[PET-OMAD-S (machine-learned potential)] trigonal Ag1 Cd1 La1 Sb2 [P3m1]: formation energy from the elements = -0.52 eV per atom
[MACE-MPA-0 (machine-learned potential)] monoclinic K3 Na1 O10 S4 [Pm] (remark: doubtful: it relaxed to a cell whose proportions differ from the given one's by over 8%): volume = 18.5 Å³/atom
[HSE06] tetragonal Cu1 Mo1 Ti1 [P4/nmm], +1.5% biaxial strain in (100), no Poisson relaxation: calculated band-gap energy = 0.00 eV
[PET-OMat-S (machine-learned potential)] monoclinic Ca1 Li2 S1 Si1 Te3 [Cm] (remark: without LO-TO splitting): highest Γ-point phonon frequency = 479 1/cm
[LDA] YScPdPt [Amm2], on the lattice of YScPdCu: average DOS within approximately ±0.2 eV of the Fermi level = 0.720 states/eV per atom, average band velocity magnitude at EF = 4.068 10⁵ m/s
[rVV10] AgAlP2Se5S [P1]: formation energy from the elements = -0.31 eV per atom
[PET-OMat-S (machine-learned potential)] IrAgSn4 [P4/mmm]: volume = 24.1 Å³/atom
[HSE06] NbCo2Cu [Fm-3m], +0.75% biaxial strain in the (001) plane: lowest zone-center optical phonon frequency (negative if imaginary) = 206.4 1/cm